compound & case & method & remark & quadrupole coupling C_Q of ¹¹⁵In [MHz] & field-gradient asymmetry η \\
\hline
low-density amorphous InGaZnO₄ (5.24 g/cm³) & In atom (neighbours O at 2.10, 2.10, 2.11 and 2.15 Å; H at 1.85 Å; nearest metal Zn at 3.25 Å; 1.85 Å from the defect) at interstitial H (charge -1; as H on metal; nearest metals In at 1.9 Å, In at 2.1 Å, Ga at 3.1 Å, Zn at 3.3 Å and Zn at 3.5 Å) & LAK on r2SCAN geometries & such values missed their lab check, which had only other elements; a learned potential made the glass; usually not the lowest form at this charge & 197 & 0.26 \\